First-principles data

ordered Sn$_{0.5}$GeSi$_{1.5}$N$_{4}$ (Pm, monoclinic), neutral N vacancy (VN) (site 6 of 8), 28-atom supercell; r²SCAN; maximum atomic displacement in the host lattice 0.551 angstrom
FeB (I4$_{1}$/amd, tetragonal); PBEsol; theoretical energy band gap 0.0 eV; vs experiment: FeB (Pnma): band gap = 0 eV (a metal, no gap)
SrCu$_{3}$(10-10) surface (P6$_{3}$/mmc, hexagonal), t$_{film}$ = 10.8 Å; PBEsol (remark: doubtful); electronic density of states near the Fermi level (within about 0.2 eV) 0.491 states/eV per atom
AgCuFe2O4 (P-6m2), neutral Ag-on-Fe antisite, 32-atom cell; PBEsol (remark: doubtful: it relaxed to a cell whose proportions differ from the given one's by over 8%); electronic density of states near the Fermi level (within about 0.4 eV) 0.652 states/eV per atom; DOS spin polarization near E$_{F}$ -71.58 %; total spin magnetic moment of the cell 7.569 μB; maximum local spin moment 1.011 μB
SrRhZn, thin film exposing the (100) face, film thickness ~9 Å, plane indexed on the ordered lattice, Ru replacing the outermost Rh atoms; rMS-RPBEl; magnetization M 0.1 Bohr magnetons per atom
ordered Cd$_{0.875}$Hg$_{0.125}$S$_{0.875}$Se$_{0.125}$ (R3m, rhombohedral), neutral S vacancy (VS) (site 3 of 7), vs. pure elements, 48 atoms/cell; HSE06 (remark: doubtful: it includes the strain energy of another functional's geometry); ΔE$_{f}$ 3.0 eV
Bi$_{3}$InTe$_{6}$ (Cmc2$_{1}$, orthorhombic); HSE06; theoretical largest energy gap near the Fermi level 0.814 eV; theoretical energy gap between occupied and unoccupied states 0.814 eV
ordered Ga$_{0.8}$Al$_{0.2}$P (R3m, rhombohedral); PET-OMat-S (machine-learned potential); formation energy per atom -0.5 eV/atom